First-principles data

rev-vdW-DF2//r²SCAN+rVV10 predicts that the reaction Hf(NMe2)4 → C8H23HfN4* + H* (by C-H scission; Hf(NMe2)4 = tetrakis(dimethylamido)hafnium) at a full inhibitor layer of methanethiol (bound by MeSH → CH3S* + ½ H2; 8.1 per nm²) on W(110) (clean surface) (1.48 nm² surface unit cell) (remark: not checked against measurements) has a TS energy relative to separated reactants of 2.88 eV, an activation barrier from the adsorbed state of 3.52 eV and a ΔETS, inhibited minus uninhibited surface, each at its best site of 5.92 eV.

HSE06-D3(BJ)//r²SCAN+rVV10 predicts that the reaction Hf(NO3)4 → Hf(NO3)3* + NO3* on OH-terminated amorphous HfO2 (6.7 OH nm⁻²) (1.19 nm² surface unit cell) (remark: r2SCAN+rVV10 missed its lab check on barriers; a higher saddle may lie on the way; one patch of a glass that a learned potential made) has a TS energy relative to separated reactants of -2.28 eV.

rev-vdW-DF2//r²SCAN+rVV10 gives the reaction [CH3O3S]* + HfCp(NMe2)3 → NMe2* + [CH3O3S]Hf(C5H5)(NMe2)2 (HfCp(NMe2)3 = (cyclopentadienyl)tris(dimethylamido)hafnium) at a full inhibitor layer of methanesulfonic acid (bound by MeSO3H → CH3SO3* + ½ H2; 5.4 per nm²) on Cu(111) (clean surface) (1.48 nm² surface unit cell) (remark: not checked against measurements; a surface atom is drawn up, over an unknown barrier; an inhibitor lifts off the surface, over an unknown barrier; from a constrained structure, not a true saddle; the reference layer relaxed to a lower form) a TS energy relative to separated reactants of 1.27 eV and an activation barrier from the adsorbed state of 1.90 eV.

optB88-vdW//r²SCAN+rVV10 gives the reaction Ru(dmbd)(CO)3 → Ru(dmbd)(CO)2* + CO* (Ru(dmbd)(CO)3 = tricarbonyl(2,3-dimethylbutadiene)ruthenium) at a full inhibitor layer of (dimethylamino)trimethylsilane (bound by SiMe3(NMe2) → SiC5H14N* + ½ H2; 1.9 per nm²), less one molecule per cell, on Ru(0001) (clean surface) (1.57 nm² surface unit cell) (remark: not checked against measurements; from a constrained structure, not a true saddle) a TS energy relative to separated reactants of -3.44 eV and an activation barrier from the adsorbed state of 0.11 eV.

r²SCAN+rVV10 gives the reaction Mo(cht)(CO)3 → Mo(cht)(CO)2* + CO (Mo(cht)(CO)3 = tricarbonyl(cycloheptatriene)molybdenum) at a full inhibitor layer of bis(dimethylamino)dimethylsilane (bound by SiMe2(NMe2)2 + H* → SiC4H12N* + C2H7N; 1.8 per nm²), less one molecule per cell, on amorphous Al2O3 with 7.2 OH per nm² (1.11 nm² cell) (remark: not checked against measurements; one patch of a glass that a learned potential made; the slab has a lower form) a TS energy relative to separated reactants of 0.35 eV, an activation barrier from the adsorbed state of 1.50 eV, a ΔETS, inhibited minus uninhibited surface, each at its best site of 0.16 eV, an adsorbed-product state energy with respect to the isolated reactants of -0.03 eV and an energy of the separated products relative to the separated reactants of -0.21 eV.

rev-vdW-DF2//r²SCAN+rVV10 predicts that the reaction [C6H4N3]* + MoO2Cl2 → Cl* + [C6H4N3]MoO2Cl at a full inhibitor layer of benzotriazole (bound by benzotriazole + OH* → C6H4N3* + H2O; 2.1 per nm²) on OH-terminated amorphous SiO2 (4.1 OH nm⁻²) (1.45 nm² surface unit cell) (remark: not checked against measurements; an unconfirmed saddle; one patch of a glass that a learned potential made; the slab has a lower form) has a TS energy relative to separated reactants of 0.47 eV and an activation barrier from the adsorbed state of 1.40 eV.

rev-vdW-DF2//r²SCAN+rVV10 predicts that the reaction MoOF4 → MoOF3* + F* at a full inhibitor layer of acetylacetone (enol) (bound by Hacac + NH2* → C5H7O2* + NH3; 3.4 per nm²), less one molecule per cell, on amorphous Si3N4 with 4.3 NH2 and 4.3 NH per nm² (1.16 nm² cell) (remark: not checked against measurements; an unconfirmed saddle; its edge-sharing tetrahedra may be unusually reactive; one patch of a glass that a learned potential made; other bonds change too; the slab has a lower form) has a TS energy relative to separated reactants of 0.91 eV, an activation barrier from the adsorbed state of 1.97 eV and a ΔETS, inhibited minus uninhibited surface, each at its best site of 1.18 eV.

rev-vdW-DF2//r²SCAN+rVV10 predicts that the reaction MoO2Cl2 → MoO2Cl* + Cl* at a full inhibitor layer of 1,2,4-triazole (bound by triazole → C2H2N3* + ½ H2; 5.6 per nm²), less one molecule per cell, on bare TiN(100) (1.78 nm² cell) (remark: not checked against measurements; its electronic state is in doubt) has a TS energy relative to separated reactants of -0.96 eV, an activation barrier from the adsorbed state of 0.38 eV, a ΔETS, inhibited minus uninhibited surface, each at its best site of 2.29 eV and an adsorbed-product state energy with respect to the isolated reactants of -1.61 eV.